DFT results

Q: What does PBE give for ZrNbF6 (Fm-3m)?
A: The shear modulus G is 24 GPa and the Young's modulus of elasticity is 65 GPa.

Q: What does PBE give for erbium iridium silicide (ErIr₂Si) (Pnma)?
A: The atomic volume is 16.7 Å3/atom.